First-principles data

[r²SCAN] monoclinic HfO2 (space group No. 14), aluminum–vacancy complex (Al_Hf–V_O), O site with Hf coordination number 4 and average bond distance 2.20 Å, supercell moment 1 μB for charge 0, 0 μB for charge -1, metastable atomic arrangement for charge 0: mass-weighted lattice relaxation ΔQ between the 0 and -1 charge states = 2.74 amu^½ Å, largest atomic displacement between the 0 and -1 charge states = 0.10 Å
[HSE06-D3(BJ)//r²SCAN+rVV10] α-cristobalite SiO2(101) with a single-silanol density of 4.9 nm⁻², reaction Zn-O-H* + LaCp3 → Zn-O-La(C5H5)2* + CpH (next cycle's ligand exchange; following O-H* + ZnMe2 → O-ZnMe* + CH4 and then O-ZnMe* + H2O → O-Zn(OH)* + CH4; the grafted Zn is bonded to one O and one OH of the surface), calculated in a cell of 1.63 square nanometers (remark: other bonds change too): calculated thin-slab band gap including surface states at the transition state = 4.50 eV, calculated thin-slab band gap including surface states after the reaction and removal of any gaseous product = 4.74 eV, vacuum-referenced highest occupied level of the reacted slab once any volatile product has desorbed = -6.14 eV, lowest unoccupied eigenvalue of the final-state slab (E_vac = 0, any gas-phase product removed) = -1.39 eV